DFT results

nitrogen dangling bond with three Ga neighbours plus an added F atom, near the interface of an Al2SiO5 on GaN(0001) stack, 1.2 Å into the GaN from interface 2, the N face, (000-1), of GaN against Al2SiO5 / HISS (remark: one site in one model; a lower structure may be missing; the passivant doesn't stay bonded at the defect; the defect moves or rebonds away from this site; its depth differs with its charge; the same calculation in HSE06 missed its lab check) / transition level above valence band of GaN (0/-1) 0.49 eV / transition level above valence band of GaN (-1/-2) 2.37 eV
V_Ga(H)_2 defect near the interface of an Al2O3 overlayer on GaN(0001), 0.8 Å into the GaN from interface 1, the Ga face, (0001), of GaN against Al2O3 / HISS (remark: one site in one model; a metastable level in HSE06; a broken-symmetry spin state; the same calculation in HSE06 missed its lab check) / transition level above valence band of GaN (+1/0) 0.72 eV
near-interface N vacancy in SiO2/GaN(1-100), 3.3 Å into the GaN from interface 1, at a site bonded to 4 Ga / HSE (remark: one site in one model; a metastable level; this method missed its lab check) / transition level above valence band of GaN (+3/+2) 0.62 eV / transition level below conduction band of GaN (+3/+2) 2.59 eV / transition level above valence band of amorphous SiO2 (+3/+2) 1.51 eV / transition level below conduction band of amorphous SiO2 (+3/+2) 5.96 eV / transition level above valence band of GaN (+2/+1) 0.54 eV / transition level below conduction band of GaN (+2/+1) 2.67 eV
Al vacancy near the interface of pseudomorphic Al0.25Ga0.75N on GaN(0001), 6.1 Å into the Al0.25Ga0.75N from interface 2, the N face, (000-1), of GaN against Al0.25Ga0.75N, at a site bonded to 4 N / r²SCAN (remark: one site in one model; the same calculation in HSE06 missed its lab check) / transition level above valence band of GaN (0/-1) 0.90 eV / transition level above valence band of GaN (-1/-2) 1.30 eV